DFT results

the calcium yttrium antimonide Ca3YSb2 [#71] was studied in r²SCAN+rVV10, where its average QTAIM atomic volume of Ca equals 16.3 Å3, its average QTAIM atomic volume of Y equals 29.9 Å3 and its average QTAIM atomic volume of Sb equals 52.6 Å3. Sc2Te5O13 [#2] was studied in r²SCAN+rVV10 shifted to the HSE06 gap, where its energy at which direct absorption first reaches 1 per micrometre equals 4.26 eV, its theoretical onset energy in excess of the band gap Eg equals 0.17 eV, its energy at which direct absorption first reaches 10 per micrometre equals 4.61 eV, its direct absorption coefficient at 589 nm equals 0.00 per μm and its theoretical maximum power conversion efficiency of a 0.5 μm thick solar cell from direct absorption equals 0.0 %. Within r2SCAN, intermetallic Rh3Zn3Ga [#65] is found to have a ⟨q_Bader⟩(Rh) of -0.59 e, a ⟨q_Bader⟩(Zn) of 0.41 e and a ⟨q_Bader⟩(Ga) of 0.53 e. C20H28N8Na2NiO6 [#2] was studied in r²SCAN+rVV10 shifted to the HSE06 gap, where its energy at which direct absorption first reaches 1 per micrometre equals 4.52 eV, its theoretical onset energy in excess of the band gap Eg equals 0.22 eV, its energy at which direct absorption first reaches 10 per micrometre equals 4.57 eV, its direct absorption coefficient at 589 nm equals 0.00 per μm and its theoretical maximum power conversion efficiency of a 0.5 μm thick solar cell from direct absorption equals 0.0 %.